DFT results

PET-OMat-S (machine-learned potential) run on monoclinic Sc₄SbTe₂S₂ [#12] finished: transverse elastic wave velocity in the polycrystal = 2.651 km s⁻¹, elastic Debye temperature θ_D = 301.9 K
MACE-MPA-0 (machine-learned potential) run on monoclinic ordered Sn₄BiAs₀.₅P₁.₅ [#6] (remark: doubtful: it relaxed to a cell whose proportions differ from the given one's by over 8%) finished: transverse elastic wave velocity in the polycrystal = 1.490 km s⁻¹, elastic Debye temperature θ_D = 167.2 K
SevenNet-l3i5 (machine-learned potential) run on tetragonal gadolinium dysprosium vanadium oxide GdDyV₂O₈ [#119] finished: transverse elastic wave velocity in the polycrystal = 2.801 km s⁻¹, elastic Debye temperature θ_D = 388.8 K
MACE-MPA-0 (machine-learned potential) run on monoclinic NiPt₂Ti₂ZrGe₃ [#8] finished: transverse elastic wave velocity in the polycrystal = 2.573 km s⁻¹, elastic Debye temperature θ_D = 329.0 K
DFT-r2SCAN run on monoclinic La-Ir-Rh-Au compound La₄Ir₃RhAu₂ [#8] finished: transverse elastic wave velocity in the polycrystal = 1.321 km s⁻¹, elastic Debye temperature θ_D = 155.5 K
Stillinger-Weber (force field) run on orthorhombic zinc mercury telluride ZnHg₂Te₃ [#36] finished: transverse elastic wave velocity in the polycrystal = 1.472 km s⁻¹, elastic Debye temperature θ_D = 155.4 K
SevenNet-0 (machine-learned potential) run on orthorhombic Cr-W-Pt compound Cr₂WPt [#40] finished: transverse elastic wave velocity in the polycrystal = 1.686 km s⁻¹, elastic Debye temperature θ_D = 236.4 K
SevenNet-l3i5 (machine-learned potential) run on monoclinic manganese iron aluminum boride MnFeAlB₂ [#12] finished: transverse elastic wave velocity in the polycrystal = 4.116 km s⁻¹, elastic Debye temperature θ_D = 654.3 K
MACE-MPA-0 (machine-learned potential) run on monoclinic Mn-In-Ga-Al compound Mn₆InGa₃Al₂ [#8] (remark: doubtful: it relaxed to a cell whose proportions differ from the given one's by over 8%) finished: transverse elastic wave velocity in the polycrystal = 2.817 km s⁻¹, elastic Debye temperature θ_D = 387.0 K
DFT-r2SCAN run on orthorhombic Fe-Ni-Al compound Fe₂Ni₃Al₃ [#38] (remark: doubtful) finished: transverse elastic wave velocity in the polycrystal = 3.667 km s⁻¹, elastic Debye temperature θ_D = 534.6 K
DFT-r2SCAN run on tetragonal lead cadmium mercury selenide PbCd₂HgSe₄ [#121] finished: transverse elastic wave velocity in the polycrystal = 0.848 km s⁻¹, elastic Debye temperature θ_D = 91.00 K
SevenNet-l3i5 (machine-learned potential) run on Zr4PtIn2Ga [I4/mmm] (remark: doubtful: it relaxed to a cell whose proportions differ from the given one's by over 8%) finished: transverse elastic wave velocity in the polycrystal = 1.585 km s⁻¹, elastic Debye temperature θ_D = 195.4 K
MACE-MPA-0 (machine-learned potential) run on orthorhombic Ga₂AlZn₂AuY₃ [#38] finished: transverse elastic wave velocity in the polycrystal = 2.488 km s⁻¹, elastic Debye temperature θ_D = 300.8 K
PET-OMat-S+D3(BJ) (machine-learned potential) run on orthorhombic copper silver zinc bromide CuAgZnBr₄ [#16] finished: transverse elastic wave velocity in the polycrystal = 0.863 km s⁻¹, elastic Debye temperature θ_D = 97.34 K
DFT-PBEsol run on orthorhombic ordered Mg₀.₂₅Zn₀.₂₅Hg₀.₅S₀.₂₅Te₀.₇₅ [#38] finished: transverse elastic wave velocity in the polycrystal = 1.500 km s⁻¹, elastic Debye temperature θ_D = 161.6 K
DFT-PBEsol run on tetragonal Nb-Cr-Mn compound Nb₅CrMn₄ [#123] finished: transverse elastic wave velocity in the polycrystal = 3.030 km s⁻¹, elastic Debye temperature θ_D = 420.9 K
DFT-r2SCAN run on monoclinic magnesium hafnium manganese nitride Mg₃HfMn₂N₆ [#12] (remark: not the ground state) finished: transverse elastic wave velocity in the polycrystal = 5.005 km s⁻¹, elastic Debye temperature θ_D = 768.7 K
DFT-PBEsol run on monoclinic ordered K₀.₄Li₀.₆Br [#12] finished: transverse elastic wave velocity in the polycrystal = 1.695 km s⁻¹, elastic Debye temperature θ_D = 188.7 K
MACE-MPA-0 (machine-learned potential) run on orthorhombic Ru-Co-Rh compound Ru₃Co₄Rh [#25] finished: transverse elastic wave velocity in the polycrystal = 3.342 km s⁻¹, elastic Debye temperature θ_D = 477.9 K
PET-OMAD-S (machine-learned potential) run on monoclinic ordered Sc₂PSe₀.₅S₀.₅ [#15] finished: transverse elastic wave velocity in the polycrystal = 3.946 km s⁻¹, elastic Debye temperature θ_D = 494.6 K
PET-OMat-S (machine-learned potential) run on orthorhombic Cr-Pt-Au compound Cr₃Pt₂Au₃ [#65] (remark: not the ground state) finished: transverse elastic wave velocity in the polycrystal = 1.799 km s⁻¹, elastic Debye temperature θ_D = 238.2 K
DFT-PBEsol run on monoclinic ordered YAuSi₀.₅Ge₀.₅ [#8] finished: transverse elastic wave velocity in the polycrystal = 2.397 km s⁻¹, elastic Debye temperature θ_D = 293.2 K
DFT-PBEsol run on rhombohedral ordered Ba₂IrAl₀.₇₅Ga₀.₂₅ [#160] finished: transverse elastic wave velocity in the polycrystal = 0.783 km s⁻¹, elastic Debye temperature θ_D = 80.52 K
DFT-r2SCAN run on hexagonal Fe-Co-Pt compound FeCo₄Pt [#191] finished: transverse elastic wave velocity in the polycrystal = 1.890 km s⁻¹, elastic Debye temperature θ_D = 278.8 K
DFT-PBEsol run on hexagonal Mn-Cu-Ga compound MnCuGa [#189] finished: transverse elastic wave velocity in the polycrystal = 2.924 km s⁻¹, elastic Debye temperature θ_D = 415.4 K
PET-OMAD-S (machine-learned potential) run on tetragonal Rh-Ag-Au-Zn compound Rh₂AgAu₃Zn₆ [#107] finished: transverse elastic wave velocity in the polycrystal = 1.766 km s⁻¹, elastic Debye temperature θ_D = 243.2 K
DFT-PBEsol run on tetragonal strontium palladium manganese germanide SrPdMnGe₂ [#119] finished: transverse elastic wave velocity in the polycrystal = 2.466 km s⁻¹, elastic Debye temperature θ_D = 306.2 K
PET-OMat-S (machine-learned potential) run on monoclinic MgKSbBr₂Cl₄ [#5] finished: transverse elastic wave velocity in the polycrystal = 1.399 km s⁻¹, elastic Debye temperature θ_D = 146.3 K
SevenNet-0 (machine-learned potential) run on monoclinic SnCu₂Te₂S [#9] finished: transverse elastic wave velocity in the polycrystal = 1.309 km s⁻¹, elastic Debye temperature θ_D = 148.6 K
PET-OMat-S (machine-learned potential) run on orthorhombic In₆Au₃Ba₃SiGe₂ [#42] finished: transverse elastic wave velocity in the polycrystal = 1.749 km s⁻¹, elastic Debye temperature θ_D = 194.9 K
MACE-MPA-0 (machine-learned potential) run on orthorhombic Ta-V-Pd compound TaV₄Pd [#65] finished: transverse elastic wave velocity in the polycrystal = 2.495 km s⁻¹, elastic Debye temperature θ_D = 340.6 K
MACE-MPA-0+D3(BJ) (machine-learned potential) run on triclinic ordered Mg₀.₂₅Zn₀.₇₅Ge₀.₅Si₀.₅O₃ [#1] finished: transverse elastic wave velocity in the polycrystal = 2.950 km s⁻¹, elastic Debye temperature θ_D = 433.8 K